First-principles data

gallium phosphide, Mg replacing Ga adjacent to Zn replacing Ga, charge -1, spin 1/2, about Cs symmetry, nucleus: P with 3 Ga at 2.34 to 2.36 Å and 1 Zn at 2.40 Å, 3.68 Å from the atom with the most spin; DFT-HSE06 (remark: probably depends on the cell's size; the isotropic part lacks core polarization); ³¹P isotropic hyperfine interaction a_iso: 90.1 MHz; b(³¹P) (A∥ = a + 2b): 55.4 MHz
indium phosphide, O replacing P adjacent to S replacing P, charge +1, spin 1/2, about Cs symmetry, nucleus: P with 4 In at 2.55 to 2.58 Å, 2.58 Å from the atom with the most spin, mean of 2 alike; r2SCAN on HSE06 geometries (remark: this charge is never the stable one; the isotropic part lacks core polarization); ³¹P isotropic hyperfine interaction a_iso: 118 MHz; b(³¹P) (A∥ = a + 2b): 14.1 MHz
Si2N2O in Cmc21, P on Si's site next to P on Si's site, charge +1, spin 1/2, about C1 symmetry, nucleus: P with 1 O at 1.50 Å and 3 N at 1.66 Å, part of the defect, 3.44 Å from the atom with the most spin; DFT-HSE06 (remark: this charge is never the stable one; the isotropic part lacks core polarization); ³¹P isotropic hyperfine interaction a_iso: 47.7 MHz; b(³¹P) (A∥ = a + 2b): 9.63 MHz
HfSiO4 in I41/amd, Al on Si's site next to P on Si's site, charge +1, spin 1/2, about Cs symmetry, nucleus: P with 4 O at 1.54 Å, part of the defect, 5.23 Å from the atom with the most spin; PBEsol on HSE06 geometries (remark: the isotropic part lacks core polarization; in a test radical the isotropic part was over 25% off the all-electron value); ³¹P isotropic hyperfine interaction a_iso: -0.69 MHz; b(³¹P) (A∥ = a + 2b): 0.16 MHz